Compound	Case	Method	Remark	Bader charge of the reacting H atom at the transition state [e]	Bader charge of the reacting Y atom at the transition state [e]
a-HfO2 slab with 6.7 surface OH per nm²	reaction O-H* + Y(MeCp)3 → O-Y(MeCp)2* + MeCpH (Y(MeCp)3 = tris(methylcyclopentadienyl)yttrium), 1.19 nm² cell	r2SCAN+rVV10	one patch of a glass that a learned potential made	0.43	2.02